| formula | case | functional | remark | vertical level above valence band of 4H-SiC (charge -1 to -2) [eV] | relaxation energy after the vertical transition (charge -1 to -2) [eV] | vertical level above valence band of 4H-SiC (charge -2 to -1) [eV] | relaxation energy after the vertical transition (charge -2 to -1) [eV] | mass-weighted displacement ΔQ between the charge states (-1/-2) [amu^½ Å] |
|---|---|---|---|---|---|---|---|---|
| V_C near the 4H-SiC/SiO2 interface, SiO2 on both polar faces | 0.6 Å into the 4H-SiC from interface 2, the C face, (000-1), of 4H-SiC against SiO2, at a site bonded to 4 Si | DFT-HSE06 | one site in one model; one charge is only metastable; this method missed its lab check; includes rebonding | 3.89 | 0.71 | 2.49 | 0.69 | 2.8 |